First-principles data

Crystal & Case & Functional & Remark & Result \\
\hline
Al on In's site near the interface of amorphous Al2O3 on amorphous In3GaZn2O8 & 2.3 Å into the amorphous In3GaZn2O8 from interface 1 & TASK & one site in one model; one charge is only metastable; the glass itself may hold the carrier; the same calculation in HSE06 missed its lab check & E(+2/+1) − EV, with EV of amorphous In3GaZn2O8 -0.21 eV; E(+2/0) − EV, with EV of amorphous In3GaZn2O8 -0.17 eV; E(+1/0) − EV, with EV of amorphous In3GaZn2O8 -0.13 eV \\
O vacancy with 2 of its neighboring O swapped for 2 N, near the a-HfO2/a-In3GaZn2O8 interface & 0.5 Å into the amorphous In3GaZn2O8 from interface 1 & TASK & one site in one model; a metastable level in HSE06; the glass itself may hold the carrier; a nearby site is lower; a lower state of another sort isn't counted; the defect moves or rebonds away from this site; includes a wider rearrangement of the stack; the same calculation in HSE06 missed its lab check & E(+3/+2) − EV, with EV of amorphous In3GaZn2O8 1.42 eV; E(+2/+1) − EV, with EV of amorphous In3GaZn2O8 1.22 eV \\